Formula  Space group  System  Functional  V/N [Å³/atom]
InGaAl2N4  P3m1  -  DFT (LDA)  11.7
PtRh2Ni3Al6  Pmm2  -  DFT-PBEsol  12.7
In3GaAl2As6  P3m1  -  GFN1-xTB (tight binding)  24.7
Al2Se2ClBr  Pmm2  -2.4% isotropic strain within the (001) plane  PET-MAD-S 1.6+D3(BJ) (machine-learned potential)  21.9